DFT results

vapor-phase GeH2 insertion into a bond of RhH(CO)4 producing Rh(GeH3)(CO)4 | ωB97X-D3(BJ) | length of the reacting Rh–H bond in the first reactant 1.58 Å | Mayer bond index for the Rh-H bond that reacts in the first reactant 0.78 | Hirshfeld charge of Rh in the first reactant 0.16 e